First-principles data

Crystal, Space group, Case, Method, Remark, Result
TlAg2PO4, "I-42m, #121", -, HSE, -, V/N 15 A^3/atom
TiHf2SiO8, "I-4m2, #119", -, r²SCAN, -, V/N 11 A^3/atom
Al5Cu4Rh, "P4/mmm, #123", -, GGA-PBEsol, -, V/N 13 A^3/atom
Zn4Se3SF4, "P1, #1", -, GGA-PBEsol, -, static relative permittivity 6
AuTeH, "P-1, #2", -, r2SCAN+D3(BJ), -, DOS within ~0.2 eV of EF 0.101 states/eV per atom
NaSnP, R3m, -, GGA-PBEsol, doubtful, static relative permittivity 16
MoZn5, Cmmm, -, r²SCAN, -, incompressibility 129 GPa
rock-salt magnesium selenide, "Fm-3m, #225", "uniaxially strained by -3% along [111], zero transverse strain", r²SCAN, -, avg. NN distance rNN 2.705 angstrom; shortest Mg–X distance (X in the first shell) 2.705 angstrom; longest Mg bond length in the first coordination shell 2.705 angstrom
ZnPtCoTa, "I-4m2, #119", -, GGA-PBEsol, without LO-TO splitting, highest Γ-point phonon frequency 220 1/cm
Ir2TaTi3, "Cmmm, #65", -, r²SCAN, -, room-temperature resistivity 24 μΩ-cm
ordered Ba0.5Ca0.5ZnCd, "P-3m1, #164", -, GGA-PBEsol, -, heat of formation -0.3 eV atom⁻¹
AgCoBa2C, "P4/mmm, #123", -, vdW-DF2, -, V/N 27 A^3/atom